We ran DFT (PBE) on a (0001)-oriented Al3Cu2 surface (space group P-3m1) (10.1 Å thin film) and found that its WF is 4.3 eV.

When the (010) surface of AlBN2 (space group Pmc21) (20.1 Å film) is calculated with HSE06 hybrid DFT, the ionization potential (IP) is 6.0 eV.